[HSE06 on r2SCAN+rVV10 geometries] layered hexagonal GaN alloyed with Ca and Sn (25% and 25% of the cation sublattice, respectively), flat layers imposed, zero external stress, random alloy modelled by one Ga24Ca12Sn12N48 SQS (remark: not checked against measurements): energy relative to the wurtzite phase = 249.3 meV per formula unit
[HSE06 on r2SCAN+rVV10 geometries] zinc blende ZnO with Co on 16.7% of the cation sites, stress-free, one quasi-random Zn40Co8O48 cell (remark: not checked against measurements; a structure has almost no gap, so the k-mesh may be too coarse; an electronic state is unsure): energy relative to the wurtzite phase = 22.8 meV per formula unit
[GGA-PBEsol] Ca-doped layered hexagonal Zn0.67Mg0.33O (4.17% of cation sites, layers held flat), zero external stress, random alloy modelled by one Zn30Mg16Ca2O48 SQS (remark: not checked against measurements): energy relative to the wurtzite phase = 48.6 meV per formula unit
[HSE06 on r2SCAN+rVV10 geometries] zinc blende AlN co-doped with 12.5% Ga and 12.5% Gd on the cation sites, zero external stress, random alloy modelled by one Al36Ga6Gd6N48 SQS (remark: not checked against measurements): energy relative to the wurtzite phase = 45.8 meV per formula unit
[LDA] Zn0.67Mg0.33O with 12.5% cation-site Y doping compensated by 6.25% cation-site vacancies in the layered-hexagonal (h-BN-type) phase, layers held planar, zero external stress, random alloy modelled by one Zn23Mg16Y6O48 SQS (remark: not checked against measurements): energy relative to the wurtzite phase = 15.9 meV per formula unit
[r2SCAN+rVV10] zb-GaN:Dy with Dy on 4.17% of cation sites, zero external stress, random alloy modelled by one Ga46Dy2N48 SQS (remark: not checked against measurements): energy relative to the wurtzite phase = 19.8 meV per formula unit
[r2SCAN+rVV10] zinc blende AlN co-doped with 2.08% Li and 4.17% Ti on the cation sites, zero external stress, random alloy modelled by one Al45Ti2LiN48 SQS (remark: not checked against measurements): energy relative to the wurtzite phase = 59.1 meV per formula unit
[r2SCAN+rVV10] zinc blende GaN co-doped with 16.7% Mg and 16.7% Ge on the cation sites, zero external stress, random alloy modelled by one Ga32Mg8Ge8N48 SQS (remark: not checked against measurements): energy relative to the wurtzite phase = 1.4 meV per formula unit
[r2SCAN+rVV10] AlN in the NaCl (B1) structure containing 25% magnesium and 25% germanium on the metal sites, zero external stress, random alloy modelled by one Al24Mg12Ge12N48 SQS (remark: this method missed its lab check): energy relative to the wurtzite phase = 334.6 meV per formula unit
[r2SCAN+rVV10] layered hexagonal (held flat) ZnO with La on 8.33% of the cation sites and compensating vacancies on 4.17% of the cation sites, stress-free, one quasi-random Zn42La4O48 cell (remark: not checked against measurements): energy relative to the wurtzite phase = 116.8 meV per formula unit
[r²SCAN] zinc blende GaN co-doped with 4.17% Li and 8.33% Hf on the cation sites, zero external stress, random alloy modelled by one Ga42Hf4Li2N48 SQS (remark: not checked against measurements): energy relative to the wurtzite phase = 49.5 meV per formula unit
[HSE06 on r2SCAN+rVV10 geometries] layered hexagonal (held flat) Al0.75Sc0.25N with Ca on 8.33% of the cation sites and Zr on 8.33% of the cation sites, stress-free, one quasi-random Al28Sc12Zr4Ca4N48 cell (remark: not checked against measurements): energy relative to the wurtzite phase = 78.2 meV per formula unit
[GGA-PBEsol] layered hexagonal AlN alloyed with Zn and Ge (8.33% and 8.33% of the cation sublattice, respectively), flat layers imposed, zero external stress, random alloy modelled by one Al40Zn4Ge4N48 SQS (remark: not checked against measurements): energy relative to the wurtzite phase = 235.2 meV per formula unit
[GGA-PBEsol] zinc blende AlN co-doped with 12.5% Mg and 4.17% W on the cation sites, zero external stress, random alloy modelled by one Al40Mg6W2N48 SQS (remark: not checked against measurements): energy relative to the wurtzite phase = 48.6 meV per formula unit
[LDA] ZB AlN:Ca,O (2.08% of cations replaced by Ca, 2.08% of anions by O), zero external stress, random alloy modelled by one Al47CaN47O SQS (remark: not checked against measurements): energy relative to the wurtzite phase = 50.6 meV per formula unit
[GGA-PBEsol] layered hexagonal ZnO alloyed with Na and Ga (8.33% and 8.33% of the cation sublattice, respectively), flat layers imposed, zero external stress, random alloy modelled by one Zn40Na4Ga4O48 SQS (remark: not checked against measurements): energy relative to the wurtzite phase = 83.0 meV per formula unit
[GGA-PBEsol] rock salt AlN with P on 4.17% of the anion sites, Al48P2N46 periodic cell, no epitaxial constraint, relaxed lattice (remark: the same calculation in r2SCAN+rVV10 missed its lab check): energy relative to the wurtzite phase = 297.7 meV per formula unit
[LDA] layered hexagonal (held flat) GaN with Fe on 8.33% of the cation sites, stress-free, one quasi-random Ga44Fe4N48 cell (remark: not checked against measurements): energy relative to the wurtzite phase = 439.5 meV per formula unit
[r²SCAN] layered hexagonal (held flat) AlN with Zn on 16.7% of the cation sites and Ge on 16.7% of the cation sites, stress-free, one quasi-random Al32Zn8Ge8N48 cell (remark: not checked against measurements): energy relative to the wurtzite phase = 344.6 meV per formula unit
[GGA-PBEsol] AlN in the NaCl (B1) structure containing 4.17% zinc and 4.17% tin on the metal sites, zero external stress, random alloy modelled by one Al44Zn2Sn2N48 SQS (remark: the same calculation in r2SCAN+rVV10 missed its lab check): energy relative to the wurtzite phase = 274.6 meV per formula unit
[LDA] layered hexagonal AlN alloyed with Be and Ti (25% and 25% of the cation sublattice, respectively), flat layers imposed, zero external stress, random alloy modelled by one Al24Be12Ti12N48 SQS (remark: not checked against measurements): energy relative to the wurtzite phase = 68.5 meV per formula unit
[HSE06 on r2SCAN+rVV10 geometries] Ca-doped layered hexagonal Zn0.67Mg0.33O (8.33% of cation sites, layers held flat), zero external stress, random alloy modelled by one Zn28Mg16Ca4O48 SQS (remark: not checked against measurements): energy relative to the wurtzite phase = 54.9 meV per formula unit
[r2SCAN+rVV10] zinc blende Al0.67Sc0.33N co-doped with 8.33% Zn and 8.33% Si on the cation sites, zero external stress, random alloy modelled by one Al24Sc16Si4Zn4N48 SQS (remark: not checked against measurements): energy relative to the wurtzite phase = 73.5 meV per formula unit
[r2SCAN+rVV10] Al0.67Sc0.33N in the NaCl (B1) structure containing 8.33% calcium and 8.33% titanium on the metal sites, zero external stress, random alloy modelled by one Al24Sc16Ti4Ca4N48 SQS (remark: this method missed its lab check): energy relative to the wurtzite phase = 49.2 meV per formula unit